{"compound": "As2Se5", "space_group": "Fdd2, no. 43", "method": "GGA-PBEsol", "mh* (harmonic average over directions) [m0]": 0.941}
{"compound": "PbTi2SnO6", "space_group": "Fm-3m, no. 225", "method": "GGA-PBEsol", "mh* (harmonic average over directions) [m0]": 0.375, "G_VRH [GPa]": 95.73, "Young's modulus (Voigt–Reuss–Hill average) [GPa]": 246.0, "elastic stiffness constant C11 [GPa]": 319.4, "elastic stiffness constant C12 [GPa]": 126.2}
{"compound": "YSi2TaO8", "space_group": "I-4", "method": "GGA-PBE", "mh* (harmonic average over directions) [m0]": 1.579}
{"compound": "GaAl4P5", "space_group": "Imm2, no. 44", "system": "under uniaxial strain of -1% in the [010] direction", "method": "DFT-LDA", "mh* (harmonic average over directions) [m0]": 0.308}
{"compound": "Hf2Zr3O10", "space_group": "I4/mmm", "method": "PW91", "remark": "doubtful", "mh* (harmonic average over directions) [m0]": 0.723}
{"compound": "ZrTiO4", "space_group": "P-4m2, no. 115", "system": "at 4 GPa", "method": "RPBE", "remark": "doubtful", "mh* (harmonic average over directions) [m0]": 1.173}
{"compound": "ScInGa2O6", "space_group": "R3, no. 146", "system": "(0001) in-plane biaxial strain of -1.5%, no out-of-plane cell relaxation", "method": "DFT-LDA", "remark": "doubtful", "mh* (harmonic average over directions) [m0]": 2.241, "energy relative to the unstrained structure [meV per atom]": 8.730}
{"compound": "Ba2ZrGeO6", "space_group": "Amm2, no. 38", "method": "GGA-PBEsol", "mh* (harmonic average over directions) [m0]": 1.451, "G_VRH [GPa]": 80.00, "Young's modulus (Voigt–Reuss–Hill average) [GPa]": 197.8, "VRH Poisson's ratio": 0.236, "longitudinal wave velocity of the polycrystalline aggregate [km/s]": 5.943}
{"compound": "YLuAl2O6", "space_group": "P-3m1", "system": "+1.6% biaxial strain in the (0001) plane", "method": "GGA-PBE", "mh* (harmonic average over directions) [m0]": 1.164, "energy relative to the unstrained structure [meV per atom]": 3.852, "mean in-plane stress σ∥ (positive = tensile) [GPa]": 3.387}
{"compound": "Ca3Ga2O5Cl2", "space_group": "I4/mmm", "method": "PBE+D3", "mh* (harmonic average over directions) [m0]": 1.413}
{"compound": "Ge2SSe", "system": "free-standing 2D crystal", "method": "GGA-PBE", "mh* (harmonic average over directions) [m0]": 0.333, "average two-dimensional elastic modulus E2D [N/m]": 19.97}
{"compound": "LaScAl2O6", "space_group": "R32", "method": "GGA-PBE", "mh* (harmonic average over directions) [m0]": 1.010}
{"compound": "ScAlN2", "space_group": "C2/m, no. 12", "system": "+1.6% isotropic strain within the (010) plane", "method": "GGA-PBE", "mh* (harmonic average over directions) [m0]": 0.427, "energy relative to the unstrained structure [meV per atom]": 7.272, "mean in-plane stress σ∥ (positive = tensile) [GPa]": 7.287}
{"compound": "Ge4SSeTe2", "space_group": "P2/m, no. 10", "method": "GGA-PBE", "remark": "doubtful: the gap is so narrow that the bands may be inverted", "mh* (harmonic average over directions) [m0]": 0.037}
{"compound": "monoclinic HfO2", "space_group": "P21/c", "system": "+1% biaxial strain in the (010) plane", "method": "GGA-PBEsol", "remark": "doubtful", "mh* (harmonic average over directions) [m0]": 2.374}
{"compound": "Sr2ZrTiO6", "space_group": "P4mm, no. 99", "system": "at 4 GPa", "method": "PW91+U", "remark": "doubtful", "mh* (harmonic average over directions) [m0]": 1.276}
{"compound": "marcasite-type RuP2", "space_group": "Pnnm", "system": "+3% uniaxial strain along [100], other dimensions held", "method": "r2SCAN meta-GGA", "mh* (harmonic average over directions) [m0]": 0.263, "energy relative to the unstrained structure [meV per atom]": 16.21, "σ_uniaxial (tensile > 0) [GPa]": 11.76}
{"compound": "W4S7Se", "space_group": "P3m1, no. 156", "system": "+1% isotropic strain within the (0001) plane", "method": "PBE+D3(BJ)", "mh* (harmonic average over directions) [m0]": 0.762, "energy relative to the unstrained structure [meV per atom]": 3.079, "mean in-plane stress σ∥ (positive = tensile) [GPa]": 2.851}
{"compound": "AlB3N3P", "space_group": "Pmm2", "method": "PBE+D3(BJ)", "remark": "doubtful", "mh* (harmonic average over directions) [m0]": 0.454}
{"compound": "orthorhombic CaTiO3", "space_group": "Pnma, no. 62", "method": "GGA-PBEsol", "mh* (harmonic average over directions) [m0]": 0.766}
{"compound": "SnSi7C8", "space_group": "Pm, no. 6", "system": "sheared by +2.25% between the [010] and [001] axes", "method": "GFN1-xTB (tight binding)", "mh* (harmonic average over directions) [m0]": 1.141, "energy relative to the unstrained structure [meV per atom]": 1.866, "shearing stress [GPa]": 2.309}
{"compound": "HgPNI2", "space_group": "Amm2, no. 38", "method": "rev-vdW-DF2", "remark": "doubtful", "mh* (harmonic average over directions) [m0]": 0.734}
{"compound": "Mg7ZnO8", "space_group": "P2/m, no. 10", "method": "PBE+D3(BJ)", "mh* (harmonic average over directions) [m0]": 2.507}
{"compound": "InLiH2F2", "space_group": "R3m, no. 160", "system": "at 8 GPa", "method": "GGA-PBEsol", "mh* (harmonic average over directions) [m0]": 0.720}